| formula | symmetry | functional | ΔEf [eV atom⁻¹] | measured |
|---|---|---|---|---|
| LiNiMnRuO6 | R3 | r2SCAN+U | -1.6 | - |
| intermetallic MgCo2Sn | Fm-3m | r2SCAN | 0.0 | - |
| Y2ZnRuO6 | P21/c | HSE06 | -2.5 | - |
| zirconium ruthenium fluoride ZrRuF8 | P2/m | r2SCAN+rVV10 | -3.0 | - |
| Hf2GeO2 | R-3m | r2SCAN | -2.4 | - |
| La2Cu2O5 | P2/c | r2SCAN+U | -2.4 | - |
| dysprosium nickel platinum oxide DyNiPtO4 | P-1 | r2SCAN+U | -1.9 | - |
| platinum(II) sulfate (PtSO4) | P42/m | HSEsol | -1.1 | - |
| TiVN2 | P4/mmm | r2SCAN | -1.6 | - |
| magnesium silicide Mg4Si | I4/m | r2SCAN | 0.1 | - |
| BiNbSb2Te6 | P31m | r2SCAN+rVV10 | -0.2 | - |
| lanthanum niobium oxide LaNb2O6 | Pnma | r2SCAN | -3.2 | - |
| HgMnGeO4 | Pnma | r2SCAN+U+rVV10 | -1.5 | - |
| SnSiSe3 | Ibam | rev-vdW-DF2 | -0.4 | - |
| manganese bismuth telluride Mn2BiTe | Pnma | r2SCAN | -0.2 | - |
| tantalum beryllium carbide Ta3Be16C10 | P4/mmm | r2SCAN | -0.3 | - |
| gadolinium iridium oxide Gd2IrO5 | P42/m | r2SCAN | -2.6 | - |
| zinc beryllium selenide ZnBeSe2 | Pca21 | r2SCAN+rVV10 | -0.9 | - |
| Cd7GeTe8 | P3m1 | HSE06+D3 | -0.4 | - |
| intermetallic Ta3Bi5 | P-3m1 | r2SCAN+rVV10 | 0.0 | - |
| Co2Sb2Se5 | P2/m | r2SCAN+rVV10 | -0.3 | - |
| Na2Mg6(CO3)7 | P321 | HSE06 | -2.1 | - |
| tribarium diantimonide (Ba3Sb2) | Pnma | r2SCAN+rVV10 | -1.3 | Ba3Sb2 (phase not stated): formation enthalpy = -733 kJ/mol |
| intermetallic Hf6Nb2Mn11 | P-6m2 | PBEsol | -0.2 | - |
| CBi2 | Pc | r2SCAN+rVV10 | 0.0 | - |
| ScAs3S6 | P1 | r2SCAN+rVV10 | -0.6 | - |
| gallium titanium oxide Ga5TiO4 | P-1 | r2SCAN | -1.6 | - |
| TmSc3O6 | P-1 | r2SCAN | -3.9 | - |
| zirconium rhenium boride ZrRe6B3 | P63mc | r2SCAN | -0.3 | - |
| SrYO2 | C2/m | r2SCAN | -3.1 | - |
| zinc nitride Zn5N3 | R-3 | r2SCAN | 0.0 | - |
| Nb8Fe7CoSb8 | F-43m | r2SCAN | -0.2 | - |